compound; symmetry; case; theory; ΔE vs. the undeformed cell [meV/atom]; τ_shear [GPa]
ordered Ge₀.₃₇₅Si₀.₆₂₅; P3m1; +3.6% shear strain between [1-100] and [11-20]; Tersoff (force field); 4.639; 1.961